Calculated properties

crystal & system & method & remark & result \\
\hline
Ta(NMe2)5 adsorbed on bare Si(100), with buckled dimers (p(2×2)) & molecularly adsorbed at 0.85 per nm² & r²SCAN+rVV10 & partly dissociated, with a bond stretched by over 18%; at best metastable, as a reacted form is lower in r2SCAN+rVV10 & net Bader charge of the adsorbate -0.21 e; vacuum level shift ΔE$_{vac}$ due to adsorption -2.88 eV \\
atomic H adsorbed on Ru(0001) precovered with 2.5 CN per nm² & 1.59 nm² cell & rev-vdW-DF2 & - & net Bader charge of the adsorbate -0.25 e; work function change upon adsorption, ΔΦ 0.01 eV; highest harmonic wavenumber of the adsorbate 1113 cm⁻¹ \\
Mo(CO)6 adsorbed on amorphous InGaZnO4 with 6.9 OH per nm² & coverage 0.86 per nm², intact & r²SCAN+rVV10 & one small patch, and a learned potential made the glass; the surface is metastable, as it has a lower form & net Bader charge of the adsorbate -0.03 e; vacuum level shift ΔE$_{vac}$ due to adsorption 0.19 eV \\
adsorbed WF$_6$ on the Si$_{0.5}$Ge$_{0.5}$(100)-2×1 surface with singly H-terminated dimers (one H per dimer atom) & molecularly adsorbed at 0.82 per nm² & r²SCAN+rVV10 & the gap nearly closes, so it's sensitive to the cell and method; one random arrangement of the alloy & net Bader charge of the adsorbate -0.13 e; vacuum level shift ΔE$_{vac}$ due to adsorption 0.17 eV \\
SiPh(OMe)3 adsorbed on amorphous SiO2 with 4.1 F per nm² & molecularly adsorbed at 0.69 per nm² & r²SCAN+rVV10 & one small patch, and a learned potential made the glass; the surface is metastable, as it has a lower form & net Bader charge of the adsorbate 0.04 e; vacuum level shift ΔE$_{vac}$ due to adsorption -0.35 eV \\
Ir(acac)(CO)2 adsorbed on Ir(111) precovered with 11.2 Al per nm² & 1.61 nm² cell, acac: acetylacetonate & rev-vdW-DF2 & the surface itself rearranges; a bond is so stretched that an adsorbate may be little more than its pieces; the layer rearranges into a higher form than its reference, and a lower one may exist; it may split as it lands; the search may have missed a lower arrangement of the layer & net Bader charge of the adsorbate -4.17 e; work function change upon adsorption, ΔΦ -0.15 eV; highest harmonic wavenumber of the adsorbate 3037 cm⁻¹ \\
SiCl adsorbed on Mo(321) & - & rev-vdW-DF2 & some starts fell apart, so it may be short-lived & net Bader charge of the adsorbate -0.47 e; work function change upon adsorption at one adsorbate per 1.11 nm² 0.33 eV; highest harmonic wavenumber of the adsorbate 497 cm⁻¹ \\
atomic Cl adsorbed on a free monolayer of MoSe2 & coverage 0.66 per nm² & r²SCAN+rVV10 & - & net Bader charge of the adsorbate -0.39 e; vacuum level shift ΔE$_{vac}$ due to adsorption 0.48 eV; size of the Hirshfeld-partitioned spin moment on the adsorbed species 0.44 μB \\
SiHCl adsorbed on the Ni/Si-terminated NiSi(111) surface & - & rev-vdW-DF2 & - & net Bader charge of the adsorbate -0.04 e; work function change upon adsorption at one adsorbate per 1.16 nm² 0.20 eV; highest harmonic wavenumber of the adsorbate 2094 cm⁻¹ \\
CH3C(CH2)N adsorbed on Si-terminated Mo3Si(110) & - & rev-vdW-DF2 & - & net Bader charge of the adsorbate -1.79 e; work function change upon adsorption at one adsorbate per 1.35 nm² -0.38 eV; highest harmonic wavenumber of the adsorbate 3020 cm⁻¹ \\
CH$_3$CCH$_3$/γ-TiAl(110) (Al-terminated) & - & rev-vdW-DF2 & - & net Bader charge of the adsorbate -1.37 e; work function change upon adsorption at one adsorbate per 1.37 nm² 0.05 eV; highest harmonic wavenumber of the adsorbate 2975 cm⁻¹ \\
cyclic C(CH$_2$CH$_3$)(SiH)CHCHCHCH adsorbed on Si-terminated CoSi$_2$(111) & - & rev-vdW-DF2 & - & net Bader charge of the adsorbate 0.21 e; work function change upon adsorption at one adsorbate per 1.12 nm² -0.83 eV; highest harmonic wavenumber of the adsorbate 3135 cm⁻¹ \\
WF6 adsorbed on bare Rh(111) & coverage 1.01 per nm², intact & r²SCAN+rVV10 & - & net Bader charge of the adsorbate -0.79 e; adsorption-induced work function change 1.11 eV \\
adsorption system of SbCl$_3$ on hydroxylated Al$_2$O$_3$(0001) (α phase), 15.3 bridging OH nm^-2 & molecularly adsorbed at 0.73 per nm² & r²SCAN+rVV10 & - & net Bader charge of the adsorbate -0.02 e; vacuum level shift ΔE$_{vac}$ due to adsorption 1.24 eV \\
PH$_3$ on the bare copper (100) surface & molecularly adsorbed at 0.99 per nm² & r²SCAN+rVV10 & - & net Bader charge of the adsorbate 0.11 e; adsorption-induced work function change -0.67 eV \\
SiN(CH$_3$)$_2$ on Si-terminated tetragonal MoSi$_2$(112) & - & rev-vdW-DF2 & some starts fell apart, so it may be short-lived & net Bader charge of the adsorbate -0.33 e; work function change upon adsorption at one adsorbate per 1.24 nm² -0.60 eV; highest harmonic wavenumber of the adsorbate 3017 cm⁻¹ \\
atomic Si adsorbed on Si-terminated PtSi(011) (axes b < a < c) & - & rev-vdW-DF2 & - & net Bader charge of the adsorbate 0.37 e; work function change upon adsorption at one adsorbate per 1.58 nm² -0.11 eV; highest harmonic wavenumber of the adsorbate 273 cm⁻¹ \\
cyclo[CH(SiCl)CHCHCHCH] adsorbed on Sc/Si-terminated ScSi(010) (axes c < a < b) & - & rev-vdW-DF2 & the program warned about an electronic state; some starts fell apart, so it may be short-lived & net Bader charge of the adsorbate -1.66 e; work function change upon adsorption at one adsorbate per 1.16 nm² 0.85 eV; highest harmonic wavenumber of the adsorbate 3094 cm⁻¹ \\
AlH(CH$_3$)$_2$F adsorbed on the Al/Rh-terminated RhAl(110) surface & - & rev-vdW-DF2 & a pose with a barely broken bond is lower; some starts fell apart, so it may be short-lived & net Bader charge of the adsorbate -0.53 e; work function change upon adsorption at one adsorbate per 1.01 nm² 0.09 eV; highest harmonic wavenumber of the adsorbate 2992 cm⁻¹ \\
Ti(N(CH3)2)2Cl adsorbed on Si-terminated C54-TiSi2(111) & - & rev-vdW-DF2 & some starts fell apart, so it may be short-lived & net Bader charge of the adsorbate -0.55 e; work function change upon adsorption at one adsorbate per 1.36 nm² -0.57 eV; highest harmonic wavenumber of the adsorbate 3027 cm⁻¹ \\
ZnEt2 adsorbed on θ-TaN(0001), with a full layer of NH in the places of the next N & coverage 1.12 per nm², intact & r²SCAN+rVV10 & an idealized termination & net Bader charge of the adsorbate -0.01 e; adsorption-induced work function change 0.09 eV \\
C2H4 adsorbed on AlN(0001), with NH2 on three in four of the top Al atoms and NH3 on the rest & coverage 1.00 per nm², intact & r²SCAN+rVV10 & the slab has an unscreened polarization field & net Bader charge of the adsorbate 0.01 e; vacuum level shift ΔE$_{vac}$ due to adsorption -0.03 eV \\
CCCCC adsorbed on Si-terminated NiSi2(111) & - & rev-vdW-DF2 & - & net Bader charge of the adsorbate -2.43 e; work function change upon adsorption at one adsorbate per 1.15 nm² 0.42 eV; highest harmonic wavenumber of the adsorbate 1904 cm⁻¹ \\
Rh(CO)$_2$* on the Si-terminated RhSi(011) surface (MnP structure type, axes b < a < c) & - & rev-vdW-DF2 & - & net Bader charge of the adsorbate -0.38 e; work function change upon adsorption at one adsorbate per 1.58 nm² 0.16 eV; highest harmonic wavenumber of the adsorbate 2005 cm⁻¹ \\
clean monoclinic ZrO$_2$($\bar{1}$11) substrate after CO$_2$ adsorption & molecularly adsorbed at 0.75 per nm² & r²SCAN+rVV10 & - & net Bader charge of the adsorbate -0.19 e; vacuum level shift ΔE$_{vac}$ due to adsorption 0.37 eV \\
Ru(acac)(CO) adsorbed on Al-terminated RuAl(100) & acac: acetylacetonate & rev-vdW-DF2 & - & net Bader charge of the adsorbate -3.01 e; work function change upon adsorption at one adsorbate per 1.61 nm² 0.44 eV; highest harmonic wavenumber of the adsorbate 3063 cm⁻¹ \\
CH$_3$N on Ru/Si-terminated RuSi(110) (CsCl prototype) & - & rev-vdW-DF2 & - & net Bader charge of the adsorbate -1.04 e; work function change upon adsorption at one adsorbate per 0.97 nm² -0.40 eV; highest harmonic wavenumber of the adsorbate 3000 cm⁻¹ \\
atomic Cl adsorbed on bare WC(0001), ending in W & at an adsorbate coverage of 1.14 per square nanometre & r²SCAN+rVV10 & - & net Bader charge of the adsorbate -0.63 e; adsorption-induced work function change -0.34 eV; size of the Hirshfeld-partitioned spin moment on the adsorbed species 0.00 μB \\
adsorbed W(CH$_3$)Cl$_5$ on W(110) & - & rev-vdW-DF2 & some starts fell apart, so it may be short-lived & net Bader charge of the adsorbate -1.40 e; work function change upon adsorption at one adsorbate per 1.14 nm² 0.28 eV; highest harmonic wavenumber of the adsorbate 2907 cm⁻¹ \\
SiHCH$_2$CHCH$_2$ adsorbed on the Co/Si-terminated CoSi(100) surface & - & rev-vdW-DF2 & - & net Bader charge of the adsorbate -0.05 e; work function change upon adsorption at one adsorbate per 1.17 nm² -0.48 eV; highest harmonic wavenumber of the adsorbate 3076 cm⁻¹ \\
adsorbed PH on Co(0001) & - & rev-vdW-DF2 & - & net Bader charge of the adsorbate -0.19 e; work function change upon adsorption at one adsorbate per 0.85 nm² -0.32 eV; highest harmonic wavenumber of the adsorbate 2253 cm⁻¹ \\
AlH(CH$_3$)$_2$Br adsorbed on the Al/Sc-terminated Al$_3$Sc(111) surface & - & rev-vdW-DF2 & some starts fell apart, so it may be short-lived & net Bader charge of the adsorbate -0.90 e; work function change upon adsorption at one adsorbate per 1.16 nm² -0.01 eV; highest harmonic wavenumber of the adsorbate 3007 cm⁻¹ \\